Computed values

Within RPBE, an isolated Ir adatom on W(110) under 3% biaxial compressive strain (remark: the same calculation in r2SCAN+rVV10 missed its lab check on metal adatoms) is found to have an adsorption energy from the free atom (negative if bound) of -6.985 eV.

an isolated Al adatom on Al(111) was studied in RPBE (remark: the same calculation in r2SCAN+rVV10 missed its lab check on metal adatoms), where its adsorption energy from the free atom (negative if bound) equals -2.454 eV.

the Mo monomer on a monolayer of Co strained pseudomorphically to Ru(0001) was studied in DFT (PBEsol) (remark: the same calculation in r2SCAN+rVV10 missed its lab check on metal adatoms; the adatom is metastable, as it's lower once it enters or rearranges the surface; it's partly embedded in the top layer; the added element's arrangement is assumed), where its adsorption energy from the free atom (negative if bound) equals -6.004 eV.

a cobalt adatom on platinum (111) was studied in RPBE (remark: the same calculation in r2SCAN+rVV10 missed its lab check on metal adatoms), where its adsorption energy from the free atom (negative if bound) equals -3.414 eV.

Within DFT (PBEsol), an individual Mo ad-atom on Mo(110) whose topmost layer has one in four atoms replaced by Mg (remark: the same calculation in r2SCAN+rVV10 missed its lab check on metal adatoms; the added element's arrangement is assumed) is found to have an adsorption energy from the free atom (negative if bound) of -6.015 eV.

Within DFT (PBEsol), a single adatom of Mo on Ta(110) with one quarter of its top-layer sites taken by Co (remark: the same calculation in r2SCAN+rVV10 missed its lab check on metal adatoms; the adatom is metastable, as it's lower once it enters or rearranges the surface; the added element's arrangement is assumed) is found to have an adsorption energy from the free atom (negative if bound) of -6.211 eV.

an isolated nickel adatom on a two-layer pseudomorphic nickel film on the (0001) surface of cobalt was studied in RPBE (remark: the same calculation in r2SCAN+rVV10 missed its lab check on metal adatoms; the added element's arrangement is assumed), where its adsorption energy from the free atom (negative if bound) equals -3.180 eV.

W on graphene (one adsorbed atom) was studied in rev-vdW-DF2 (remark: the same calculation in r2SCAN+rVV10 missed its lab check on metal adatoms; functionals disagree on its spin), where its adsorption energy from the free atom (negative if bound) equals -0.702 eV.